B_Al (q = 0) in rhombohedral AlBN2 in R3m (28-atom cell) was studied in DFT (r2SCAN), where its average nearest-neighbor outward relaxation at the defect site equals -0.185 angstrom and its largest atomic shift in the host crystal equals 0.188 angstrom.
As_O (next to 2 Nb and 1 Ta) in orthorhombic TaNbO5 in Pmn2_1 (1 in 20) was studied in PW91 (remark: doubtful: the moment doesn't fit the electron count, so bands are partly filled on this k-mesh), where its total spin magnetic moment of the cell equals 0.539 μB and its highest spin magnetic moment among all atomic sites equals 0.163 μB.
Ge_Bi in orthorhombic K2AgBi in Cmcm (12.5% Ge) was studied in hybrid DFT (HSE06) (remark: doubtful), where its calculated max. energy gap near E_F equals 0.788 eV.
Within DFT (PBEsol), the (010) surface plane of orthorhombic CoNiGeSi in Pmc2_1 (5.8 Å film) is found to have a mean nearest-neighbor separation of 2.244 angstrom, a distance between the top and bottom atomic planes of the slab of 4.508 angstrom and a shortest interatomic contact of 2.212 angstrom.
Ti_Sb in a sheet of Bi4Sb2Te9 (1 in 4) was studied in hybrid DFT (HSE06) (remark: doubtful), where its calculated max. energy gap near E_F equals 1.166 eV and its calculated energy gap between occupied and unoccupied states equals 1.166 eV.
Within DFT (PBEsol), the (010) surface plane of orthorhombic In3P2As in Imm2 (12.6 Å film) is found to have a calculated minimum direct band gap of 0.800 eV.
The (010) surface plane of orthorhombic NbMo in Cmmm (18.2 Å film) was studied in DFT (PBE) (remark: doubtful: it includes the strain energy of another functional's geometry), where its surface energy σ equals 2.42 J m-2.
tetragonal Na3AsSe4 in P-42_1c was studied in DFT (PBE), where its ΔE_f equals -0.70 eV/atom.